DFT results

Nb₃TiN₄ [P6̄m2, No. 187]; DFT-PBEsol; DOS within ~0.2 eV of EF: 0.354 states/eV per atom
ZnCo₂Ge [Fm3̄m, No. 225], constrained to the FeCo₂Ge lattice; PW91; DOS within ~0.2 eV of EF: 0.641 states/eV per atom; average vF: 2.854 10⁵ m/s; spin polarization near the Fermi level: 40.44 %; largest local magnetic moment (spin contribution): 0.215 μ_B